formula & symmetry & method & remark & magnetization M [μB/atom] \\
\hline
GaSnBi & I4mm, tetragonal & r²SCAN+rVV10 & - & 0.00 \\
CdZnSb$_2$ & P2$_1$2$_1$2$_1$, orthorhombic & r²SCAN & - & 0.00 \\
Y6MnBi2 & P-62m & r²SCAN+rVV10 & - & 0.15 \\
Nd$_3$SbO$_3$ & C2/m, monoclinic & r²SCAN+rVV10 & 4f moments left out & 0.00 \\
In$_2$AlN$_3$ & Cmc2$_1$, orthorhombic & HSEsol & - & 0.00 \\
TaNbO5 & Pnma & r²SCAN & - & 0.00 \\
BiCrO$_4$F & C2/m, monoclinic & r²SCAN+U & - & 0.00 \\
VRu$_4$Ga$_3$ & I4/mmm, tetragonal & r²SCAN & - & 0.00 \\
CsTiVF6 & Imma & r²SCANh & - & 0.44 \\
CuSiAsS & R3m, rhombohedral & HSE & - & 0.00 \\
LaFeB & P4/nmm, tetragonal & revTPSS & the magnetic order is undecided & 0.25 \\
Ga$_2$Ti$_2$O$_7$ & P$\bar{1}$, triclinic & r²SCAN+U & - & 0.00 \\
Rb$_4$NaNb$_5$O$_{15}$ & Pm, monoclinic & HSEsol & - & 0.00 \\
Sn$_3$Te$_4$ & R$\bar{3}$m, rhombohedral & r²SCAN+rVV10 & - & 0.00 \\
Sc$_6$As$_5$S & C2/m, monoclinic & r²SCAN & - & 0.00 \\
MgZn$_4$Se$_5$ & P3m1, trigonal & r²SCAN+rVV10 & - & 0.00 \\